Computed values

TaMoCo4 (F-43m) by PET-OMat-S (machine-learned potential) → isotropic shear modulus μ (Hill approximation) 116.9 GPa, modulus of elasticity (Hill average) 296.8 GPa, elastic stiffness c11 352.8 GPa, elastic stiffness c12 145.0 GPa, elastic stiffness c44 126.5 GPa, νH 0.269
MgCd2CoO4 (P3m1) by SevenNet-0 (machine-learned potential) (remark: not the ground state) → isotropic shear modulus μ (Hill approximation) 22.24 GPa, modulus of elasticity (Hill average) 61.96 GPa, elastic stiffness c11 125.4 GPa, elastic stiffness c12 77.96 GPa, elastic stiffness c13 80.12 GPa, elastic stiffness c33 145.7 GPa
rhombohedral Mg6ZnS7 (R-3m) by SevenNet-0 (machine-learned potential) → isotropic shear modulus μ (Hill approximation) 32.75 GPa, modulus of elasticity (Hill average) 85.39 GPa, elastic stiffness c11 123.3 GPa, elastic stiffness c12 52.21 GPa, elastic stiffness c13 42.50 GPa, elastic stiffness c33 132.4 GPa
trigonal AlMoN2 (P-3m1) by PET-OMat-S (machine-learned potential) → isotropic shear modulus μ (Hill approximation) 199.3 GPa, modulus of elasticity (Hill average) 486.3 GPa, elastic stiffness c11 529.1 GPa, elastic stiffness c12 143.2 GPa, elastic stiffness c13 140.7 GPa, elastic stiffness c33 720.7 GPa
monoclinic Pt2CoVSi4 (Pm) by PET-OMat-S (machine-learned potential) → isotropic shear modulus μ (Hill approximation) 64.78 GPa, modulus of elasticity (Hill average) 171.9 GPa, νH 0.327, longitudinal sound speed in the polycrystalline material 5.306 km s⁻¹, S-wave velocity of the polycrystalline material 2.688 km s⁻¹, elastic-constant Debye temperature TD 370.6 K
inverse perovskite Ba3PbO by SevenNet-l3i5 (machine-learned potential) → isotropic shear modulus μ (Hill approximation) 15.73 GPa, modulus of elasticity (Hill average) 41.46 GPa, elastic stiffness c11 56.86 GPa, elastic stiffness c12 28.48 GPa, elastic stiffness c44 16.85 GPa, νH 0.318
tetragonal In4SbAs2P (P-42m) by DFT (PBE) (remark: doubtful) → isotropic shear modulus μ (Hill approximation) 21.76 GPa, modulus of elasticity (Hill average) 56.58 GPa, elastic stiffness c11 68.39 GPa, elastic stiffness c12 36.23 GPa, elastic stiffness c13 36.93 GPa, elastic stiffness c33 67.14 GPa
CuAu-type copper indium disulfide, P = 2 GPa by DFT-LDA (remark: doubtful) → isotropic shear modulus μ (Hill approximation) 26.06 GPa, modulus of elasticity (Hill average) 71.33 GPa, elastic stiffness c11 138.7 GPa, elastic stiffness c12 54.28 GPa, elastic stiffness c13 79.19 GPa, elastic stiffness c33 112.6 GPa
rhombohedral Ga3Al2PAs4 (R3m) by MACE-MPA-0+D3(BJ) (machine-learned potential) → isotropic shear modulus μ (Hill approximation) 37.49 GPa, modulus of elasticity (Hill average) 97.68 GPa, elastic stiffness c11 141.2 GPa, elastic stiffness c12 58.34 GPa, elastic stiffness c13 48.62 GPa, elastic stiffness c33 149.3 GPa
Sn5Ge3 (P-43m) by SevenNet-0 (machine-learned potential) → isotropic shear modulus μ (Hill approximation) 11.57 GPa, modulus of elasticity (Hill average) 31.70 GPa, elastic stiffness c11 55.08 GPa, elastic stiffness c12 33.61 GPa, elastic stiffness c44 12.16 GPa, νH 0.370
trigonal ScInN2 (P3m1) by PET-MAD-S 1.6 (machine-learned potential) → isotropic shear modulus μ (Hill approximation) 47.41 GPa, modulus of elasticity (Hill average) 127.1 GPa, elastic stiffness c11 220.8 GPa, elastic stiffness c12 115.8 GPa, elastic stiffness c13 105.9 GPa, elastic stiffness c33 139.6 GPa
tetragonal Mo9PtRuCu (P4mm) by MACE-MPA-0 (machine-learned potential) → isotropic shear modulus μ (Hill approximation) 33.11 GPa, modulus of elasticity (Hill average) 94.78 GPa, elastic stiffness c11 260.3 GPa, elastic stiffness c12 206.7 GPa, elastic stiffness c13 223.1 GPa, elastic stiffness c33 242.3 GPa
hexagonal strontium hydride chloride (P6_3/mmc) by DFT (PBE) → isotropic shear modulus μ (Hill approximation) 23.51 GPa, modulus of elasticity (Hill average) 57.37 GPa, elastic stiffness c11 73.76 GPa, elastic stiffness c12 22.47 GPa, elastic stiffness c13 18.75 GPa
tetragonal Cd2MgTe3 (I-4m2) by DFT (PBE) → isotropic shear modulus μ (Hill approximation) 13.33 GPa, modulus of elasticity (Hill average) 35.53 GPa, elastic stiffness c11 57.17 GPa, elastic stiffness c12 19.71 GPa, elastic stiffness c13 29.68 GPa
trigonal MoZrCrN3 (P3m1) by MACE-MPA-0 (machine-learned potential) (remark: not the ground state) → isotropic shear modulus μ (Hill approximation) 73.35 GPa, modulus of elasticity (Hill average) 198.2 GPa, elastic stiffness c11 330.9 GPa, elastic stiffness c12 163.4 GPa, elastic stiffness c13 175.1 GPa, elastic stiffness c33 303.3 GPa
rhombohedral AgNiCu2 (R-3m) by EAM (force field) → isotropic shear modulus μ (Hill approximation) 29.36 GPa, modulus of elasticity (Hill average) 81.16 GPa, elastic stiffness c11 158.1 GPa, elastic stiffness c12 90.08 GPa, elastic stiffness c13 83.81 GPa, elastic stiffness c33 207.4 GPa
BaSnHf2O6 (Pmm2) by SevenNet-0 (machine-learned potential) → isotropic shear modulus μ (Hill approximation) 66.46 GPa, modulus of elasticity (Hill average) 170.6 GPa, νH 0.283, longitudinal sound speed in the polycrystalline material 5.249 km s⁻¹, S-wave velocity of the polycrystalline material 2.887 km s⁻¹, elastic-constant Debye temperature TD 390.5 K
orthorhombic NbV3C2N2 (Pmm2) by PET-MAD-S 1.6 (machine-learned potential) → isotropic shear modulus μ (Hill approximation) 208.9 GPa, modulus of elasticity (Hill average) 501.8 GPa
BeVN2 (P63/mmc) by MACE-MPA-0 (machine-learned potential) → isotropic shear modulus μ (Hill approximation) 91.84 GPa, modulus of elasticity (Hill average) 245.3 GPa, elastic stiffness c11 428.6 GPa, elastic stiffness c12 290.7 GPa, elastic stiffness c13 77.73 GPa, elastic stiffness c33 501.5 GPa
tetragonal sodium lanthanum titanate (P4/mmm) by MACE-MPA-0 (machine-learned potential) → isotropic shear modulus μ (Hill approximation) 95.52 GPa, modulus of elasticity (Hill average) 245.3 GPa, elastic stiffness c11 330.8 GPa, elastic stiffness c12 100.6 GPa, elastic stiffness c13 130.3 GPa, elastic stiffness c33 319.3 GPa
orthorhombic Sr2HfTiO6 (Amm2) by MACE-MPA-0 (machine-learned potential) → isotropic shear modulus μ (Hill approximation) 78.77 GPa, modulus of elasticity (Hill average) 197.7 GPa, νH 0.255, longitudinal sound speed in the polycrystalline material 6.239 km s⁻¹, S-wave velocity of the polycrystalline material 3.579 km s⁻¹, elastic-constant Debye temperature TD 497.9 K
cubic lanthanum hexaboride (Pm-3m), constrained to the YB6 lattice by PET-MAD-S 1.6 (machine-learned potential) → isotropic shear modulus μ (Hill approximation) 115.6 GPa, modulus of elasticity (Hill average) 279.4 GPa, elastic stiffness c11 374.8 GPa, elastic stiffness c12 51.89 GPa, elastic stiffness c44 92.23 GPa, νH 0.208 [measured: unstrained LaB6 (Pm-3m): Young's modulus = 478.56 GPa (293 K), C11 = 474 GPa (single crystal, 200 K, ultrasonic), C12 = 18 GPa (single crystal, 200 K, ultrasonic), C44 = 84 GPa (single crystal, 200 K, ultrasonic), Poisson's ratio = 0.2]
monoclinic indium(II) telluride (C2/m) by PET-OMat-S+D3(BJ) (machine-learned potential) → isotropic shear modulus μ (Hill approximation) 14.05 GPa, modulus of elasticity (Hill average) 36.76 GPa, νH 0.308
hexagonal Au2AgSb (P-6m2) by SevenNet-l3i5 (machine-learned potential) → isotropic shear modulus μ (Hill approximation) 7.10 GPa, modulus of elasticity (Hill average) 20.74 GPa, elastic stiffness c11 92.60 GPa, elastic stiffness c12 85.63 GPa, elastic stiffness c13 79.93 GPa, elastic stiffness c33 130.9 GPa